First-principles data

Formula  System  Theory  Remark  Mean energy of the majority-spin Re d level in the conduction band (above the valence band edge) [eV]  Bottom of the majority-spin Re d level in the conduction band (above the valence band edge) [eV]  Top of the majority-spin Re d level in the conduction band (above the valence band edge) [eV]  Filling of the majority-spin Re d level in the conduction band [%]  Share on Re of the majority-spin Re d level in the conduction band [%]
2H-MoSe2 (P63/mmc) with Re on 12.5% of the Mo sites (2.0×10²¹ cm⁻³)  bulk layered crystal, periodic array of neutral dopants, at the undoped r2SCAN+rVV10 lattice, no spin-orbit coupling  TASK on r²SCAN+rVV10 geometries  not checked against measurements  1.25  0.800  1.50  42  33